Simulation summary

gas-phase reaction LaCp2(NH2) → LaCp2 + NH2 / PBE0-D3(BJ) / interatomic distance from lanthanum to the nitrogen atom of the leaving ligand in the reactant: 2.268 angstrom / total Wiberg-Mayer bond index to the leaving ligand: 1.07 / relaxed force constant of the bond that breaks: 185 N/m / net Bader charge on the leaving group in the reactant: -0.67 e / unrelaxed electronic dissociation energy: 396 kJ/mol